Simulation summary

a-HfO2 carrying 6.7 OH nm⁻², 3.3 nm⁻² of which were then replaced by F, recoil ejection of HfF2 from the surface, kick along the outward normal to the group HfF2 as a whole with ligands that it shared with its neighbours, which has 4 Hf-O and 1 F-Hf bonds to the surface and whose Hf lies 1.91 Å below the highest atom, 1.19 nm² cell at 0 K by HSE06 on r²SCAN geometries (remark: not checked against measurements; a learned potential made the glass) -> single-point removal energy of neutral HfF2 with no geometry optimization 16.56 eV
pristine Al(111) after an uptake of 4.8 Br atoms nm⁻², recoil ejection of Br from the surface, kick along the outward normal to the Br atom, which has 1 Br-Al bond to the surface and is outermost, 0.83 nm² cell at 0 K by r2SCAN meta-GGA (remark: this method missed its lab check on differences between elements' cohesive energies) -> single-point removal energy of neutral Br with no geometry optimization 4.00 eV
(2×1)-reconstructed Si(100) surface with one H per dimer atom, to which 5.1 HCl per nm² are then added, recoil ejection of SiH3 from the surface, kick along the outward normal to the group SiH3 as a whole, which has 1 Si-Si bond to the surface and whose Si lies 2.39 Å below the highest atom, 1.18 nm² cell at 0 K by PBEsol on r²SCAN geometries (remark: the same calculation in r2SCAN missed its lab check on differences between elements' cohesive energies) -> single-point removal energy of neutral SiH3 with no geometry optimization 3.03 eV